{"compound": "Cl-covered Ge(110)", "system": "reaction H2(g) + Cl* → H* + HCl(g) (exchange with a surface group; the two bonds swap partners) at a surface Ge atom, 1.36 nm² cell", "method": "transition-state theory on r2SCAN+rVV10", "remark": "not checked against measurements; a higher saddle may lie on the way; includes the strain of a crowded layer", "common logarithm of the barrier-crossing frequency per free site, in s⁻¹, from the gas at 1 Torr and 300 °C": -10.7, "common logarithm of the barrier-crossing frequency per free site, in s⁻¹, from the gas at 1 Torr and 400 °C": -8.5, "common logarithm of the barrier-crossing frequency per free site, in s⁻¹, from the gas at 1 Torr and 500 °C": -6.9}
{"compound": "bare MgO(100)", "system": "etch step NF3(g) → F (on 1 Mg) + NF2 (on 3 Mg and 1 O) (NF3 breaking its N-F bond), 1.41 nm² cell", "method": "transition-state theory on r2SCAN+rVV10", "remark": "not checked against measurements", "log10 of the elementary-step rate per free surface site in s⁻¹ from the gas at p = 1 Torr and T = 25 °C": -9.6, "log10 of the elementary-step rate per free surface site in s⁻¹ from the gas at p = 1 Torr and T = 250 °C": -4.5, "log10 of the elementary-step rate per free surface site in s⁻¹ from the gas at p = 1 Torr and T = 600 °C": -1.6, "log10 of the elementary-step rate constant in s⁻¹ from the adsorbed state at T = 25 °C": -3.6, "log10 of the elementary-step rate constant in s⁻¹ from the adsorbed state at T = 250 °C": 3.5, "log10 of the elementary-step rate constant in s⁻¹ from the adsorbed state at T = 600 °C": 7.3}
{"compound": "H-terminated Si(100)-(2×1), one H per dimer atom", "system": "etch step H2O2(g) → H2O (near the surface, with no covalent bond to it) + O (on its neighbour Si and the site's own Si), with the surface's Si-Si (the named bond) parted (the first reaction of H2O2 near the Si-Si back bond of (*Si)SiF3; once the site has reacted with 2 HF), 1.18 nm² surface cell", "method": "transition-state theory on HSE06-D3(BJ)//r2SCAN+rVV10", "remark": "r2SCAN+rVV10 missed its lab check on barriers; another bond may react more easily", "log10 of the gas-surface reaction rate per open site in s⁻¹ at 1 Torr and 25 °C, gas phase as the initial state": -9.5, "log10 of the gas-surface reaction rate per open site in s⁻¹ at 1 Torr and 250 °C, gas phase as the initial state": -4.8, "log10 of the gas-surface reaction rate per open site in s⁻¹ at 1 Torr and 600 °C, gas phase as the initial state": -2.0, "log10 k_ads→TS (s⁻¹) at 25 °C, adsorbed state as reactant": -3.5, "log10 k_ads→TS (s⁻¹) at 250 °C, adsorbed state as reactant": 3.0, "log10 k_ads→TS (s⁻¹) at 600 °C, adsorbed state as reactant": 6.4}
{"compound": "clean monoclinic HfO2(001) surface", "system": "etch step CH3Cl(g) → CH3 (on 1 O) + Cl (on 2 Hf) (CH3Cl breaking its C-Cl bond), 1.06 nm² surface cell", "method": "transition-state theory on HSE06-D3(BJ)//r2SCAN+rVV10", "remark": "not checked against measurements; the surface is metastable, as it has a lower form", "log10 of the gas-surface reaction rate per open site in s⁻¹ at 1 Torr and 250 °C, gas phase as the initial state": -8.1, "log10 of the gas-surface reaction rate per open site in s⁻¹ at 1 Torr and 600 °C, gas phase as the initial state": -3.8, "log10 k_ads→TS (s⁻¹) at 25 °C, adsorbed state as reactant": -18.8, "log10 k_ads→TS (s⁻¹) at 250 °C, adsorbed state as reactant": -5.3, "log10 k_ads→TS (s⁻¹) at 600 °C, adsorbed state as reactant": 1.9}
{"compound": "bare anatase TiO2(101)", "system": "etch step Cl2(g) → Cl (on 1 O) + Cl (on 1 Ti) (Cl2 breaking its Cl-Cl bond), 1.16 nm² cell", "method": "transition-state theory on HSE06-D3(BJ)//r2SCAN+rVV10", "remark": "not checked against measurements", "log10 of the gas-surface reaction rate per open site in s⁻¹ at 1 Torr and 25 °C, gas phase as the initial state": -5.5, "log10 of the gas-surface reaction rate per open site in s⁻¹ at 1 Torr and 250 °C, gas phase as the initial state": -2.2, "log10 of the gas-surface reaction rate per open site in s⁻¹ at 1 Torr and 600 °C, gas phase as the initial state": -0.2, "log10 k_ads→TS (s⁻¹) at 25 °C, adsorbed state as reactant": -3.0, "log10 k_ads→TS (s⁻¹) at 250 °C, adsorbed state as reactant": 3.4, "log10 k_ads→TS (s⁻¹) at 600 °C, adsorbed state as reactant": 6.8}
{"compound": "(0001) surface of β-Si3N4 with 6.0 NH2 nm⁻² and 6.0 NH nm⁻²", "system": "etch step (*N)2Si(OH)2 + H2O(g) → (*N)Si(OH)3 + *NH (H2O breaking the Si-N back bond; once the site has reacted with 1 H2O; the site also has a dative bond to *NH2), 1.50 nm² surface cell", "method": "transition-state theory on RPBE//r2SCAN+rVV10", "remark": "r2SCAN+rVV10 missed its lab check on barriers; a higher saddle may lie on the way; a lower path may exist", "log10 of the gas-surface reaction rate per open site in s⁻¹ at 1 Torr and 25 °C, gas phase as the initial state": -19.0, "log10 of the gas-surface reaction rate per open site in s⁻¹ at 1 Torr and 250 °C, gas phase as the initial state": -10.1, "log10 of the gas-surface reaction rate per open site in s⁻¹ at 1 Torr and 600 °C, gas phase as the initial state": -5.3, "log10 k_ads→TS (s⁻¹) at 25 °C, adsorbed state as reactant": -12.0, "log10 k_ads→TS (s⁻¹) at 250 °C, adsorbed state as reactant": -1.8}
{"compound": "hydrogen-passivated Si0.5Ge0.5(100)-2×1 surface with a single H bonded to every dimer atom", "system": "etch step (*Ge)(*Si)Si(OH)2 + H2O(g) → (*Ge)Si(OH)3 + *SiH (H2O breaking the Si-Si back bond; once the site has reacted with 1 H2O), at the Si that starts bonded to O at 1.64, O at 1.65, Si at 2.36 and Ge at 2.41 Å, whose 2.36 Å bond breaks, 1.22 nm² cell", "method": "transition-state theory on r2SCAN+rVV10", "remark": "this method missed its lab check on barriers; one random arrangement of the alloy", "log10 of the elementary-step rate per free surface site in s⁻¹ from the gas at p = 1 Torr and T = 25 °C": -12.6, "log10 of the elementary-step rate per free surface site in s⁻¹ from the gas at p = 1 Torr and T = 250 °C": -6.5, "log10 of the elementary-step rate per free surface site in s⁻¹ from the gas at p = 1 Torr and T = 600 °C": -3.1, "log10 of the elementary-step rate constant in s⁻¹ from the adsorbed state at T = 25 °C": -9.8, "log10 of the elementary-step rate constant in s⁻¹ from the adsorbed state at T = 250 °C": -0.5, "log10 of the elementary-step rate constant in s⁻¹ from the adsorbed state at T = 600 °C": 4.4}
{"compound": "SiO2(101) surface in the α-cristobalite phase with a silanol number of 4.9 OH/nm² (single silanols)", "system": "etch step (*O)2GeF2 + HF(g) → (*O)GeF3 + *OH (HF breaking the Ge-O back bond; once the site has reacted with 1 HF; Ge in place of the reacting Si atom), 1.63 nm² surface cell", "method": "transition-state theory on HSE06-D3(BJ)//r2SCAN+rVV10 with a ωB97M-V cluster correction", "remark": "r2SCAN+rVV10 missed its lab check on barriers", "log10 of the elementary-step rate per free surface site in s⁻¹ from the gas at p = 1 Torr and T = 25 °C": -3.6, "log10 of the elementary-step rate per free surface site in s⁻¹ from the gas at p = 1 Torr and T = 250 °C": -1.2, "log10 of the elementary-step rate per free surface site in s⁻¹ from the gas at p = 1 Torr and T = 600 °C": 0.1, "log10 of the elementary-step rate constant in s⁻¹ from the adsorbed state at T = 25 °C": -2.6, "log10 of the elementary-step rate constant in s⁻¹ from the adsorbed state at T = 250 °C": 3.8, "log10 of the elementary-step rate constant in s⁻¹ from the adsorbed state at T = 600 °C": 7.1}
{"compound": "bilayer-stepped 4H-SiC(0001):H surface", "system": "reaction NH2(g) + H* → NH3(g) (abstraction by a radical) at a surface C atom at a step's edge, 2.62 nm² surface cell", "method": "transition-state theory on RPBE//r2SCAN+rVV10", "remark": "r2SCAN+rVV10 missed its lab check on barriers", "common logarithm of the barrier-crossing frequency per free site, in s⁻¹, from the gas at 1 Torr and 1100 °C": 2.5, "common logarithm of the barrier-crossing frequency per free site, in s⁻¹, from the gas at 1 Torr and 1350 °C": 2.8, "common logarithm of the barrier-crossing frequency per free site, in s⁻¹, from the gas at 1 Torr and 1600 °C": 3.0}
{"compound": "F-terminated α-Al2O3(0001) (15.3 F/nm²)", "system": "ligand transfer F* + BBr3 → Br* + BFBr2, which hands Br to a top Al atom (originally bonded to 3 O and 3 F), 1.37 nm² surface cell", "method": "transition-state theory on r2SCAN+rVV10", "remark": "this method missed its lab check on barriers; a surface atom is also pulled from its site", "log10 of the gas-surface reaction rate per open site in s⁻¹ at 1 Torr and 150 °C, gas phase as the initial state": -28.3, "log10 of the gas-surface reaction rate per open site in s⁻¹ at 1 Torr and 250 °C, gas phase as the initial state": -22.7, "log10 of the gas-surface reaction rate per open site in s⁻¹ at 1 Torr and 350 °C, gas phase as the initial state": -18.8, "log10 k_ads→TS (s⁻¹) at 150 °C, adsorbed state as reactant": -20.0, "log10 k_ads→TS (s⁻¹) at 250 °C, adsorbed state as reactant": -13.8, "log10 k_ads→TS (s⁻¹) at 350 °C, adsorbed state as reactant": -9.5}
{"compound": "non-crystalline InGaZnO4 with 6.9 surface OH per nm²", "system": "reaction O-SnMe3* + H2O → O-SnMe2(OH)* + CH4 (co-reactant's ligand exchange; following O-H* + SnMe4 → O-SnMe3* + CH4; the grafted Sn is bonded to one O of the surface), 1.16 nm² surface cell", "method": "transition-state theory on r2SCAN+rVV10", "remark": "this method missed its lab check on barriers; a lower path may exist; one patch of a glass that a learned potential made", "common logarithm of the barrier-crossing frequency per free site, in s⁻¹, from the gas at 1 Torr and 100 °C": -8.0, "common logarithm of the barrier-crossing frequency per free site, in s⁻¹, from the gas at 1 Torr and 200 °C": -5.9, "common logarithm of the barrier-crossing frequency per free site, in s⁻¹, from the gas at 1 Torr and 300 °C": -4.6, "common logarithm of the barrier-crossing frequency per free site, in s⁻¹, from the gas at 1 Torr and 400 °C": -3.6, "log10 k_ads→TS (k in s⁻¹) at 100 °C": -8.0, "log10 k_ads→TS (k in s⁻¹) at 200 °C": -3.7}
{"compound": "bare GaAs(110)", "system": "reaction SiH4(g) → SiH3* + H* (dissociative adsorption; SiH3 goes to the As atom and H to the Ga atom) at two bonded surface atoms (bare Ga and bare As), 1.35 nm² surface cell", "method": "transition-state theory on ωB97M-V//r2SCAN+rVV10", "remark": "r2SCAN+rVV10 missed its lab check on barriers; a lower path may exist", "common logarithm of the barrier-crossing frequency per free site, in s⁻¹, from the gas at 1 Torr and 400 °C": -4.7, "common logarithm of the barrier-crossing frequency per free site, in s⁻¹, from the gas at 1 Torr and 550 °C": -3.2, "common logarithm of the barrier-crossing frequency per free site, in s⁻¹, from the gas at 1 Torr and 700 °C": -2.1, "log10 k_ads→TS (k in s⁻¹) at 400 °C": 1.9, "log10 k_ads→TS (k in s⁻¹) at 550 °C": 3.8, "log10 k_ads→TS (k in s⁻¹) at 700 °C": 5.1}